According to r²SCAN, triclinic In3O5 (P1, triclinic) has a computed band gap Eg of 1.05 eV.
According to r²SCAN, half-Heusler ThPtSn has a magnetization M of 0.00 μB per atom.
At the spin-polarised G0W0 from HSE06 level, Li4NbO5 (P-1) (start: HSE06) shows an energy of the lowest unoccupied d state relative to the CBM (G0W0 on HSE06) of 3.64 eV.
According to r²SCAN, trigonal Mn3MoN4 (P-3m1, trigonal) has a largest atom-resolved magnetic moment of 3.94 Bohr magnetons, a μ_0M_s of 0.00 T, an abs(P(EF)) of 0.00 % and a ferromagnetic stabilization energy relative to the lowest competing magnetic order of -161 meV per magnetic atom.
According to r²SCAN, triclinic Hf2VN4 (P-1, triclinic) (without spin polarization) has an atomic volume of 12.5 A^3/atom.
According to r²SCAN, orthorhombic Mg3V2O8 (magnesium orthovanadate) (Cmce, orthorhombic) has an atomic volume of 11.0 A^3/atom.
At the r²SCAN+rVV10 level, ZrO(CO3) (Pbca) shows a magnetization M of 0.00 μB per atom.
According to r²SCAN+U, BaMnTaO5 (C2/m) has an atomic volume of 12.7 A^3/atom.